We ran r2SCAN+D3(BJ) on neutral hydrogen in an interstitial position in Bi₃SbS₂Te₄ [P1] (30-atom supercell, referenced to the pure elements) and found that its ΔEf is 0.87 eV.

We ran optB88-vdW on substitutional tin on the bismuth site in sodium yttrium bismuth telluride Na₂YBiTe₄ [P2/m] (1 out of 4) and found that its theoretical max. energy gap near EF is 1.111 eV and its theoretical electronic gap between occupied and empty levels is 0.000 eV.

When a neutral missing strontium atom in strontium nickel platinum oxide Sr₃NiPtO₆ [R3̄c] (44-atom simulation cell) is calculated with r2SCAN, the mean radial displacement of the defect's first coordination shell (positive outward) is 0.133 angstrom and the max. displacement of host atoms is 0.230 angstrom.

We ran mBEEF on Te₂As₂S [P1̄] (remark: doubtful: it includes the strain energy of another functional's geometry) and found that its ΔEf is -0.01 eV atom⁻¹.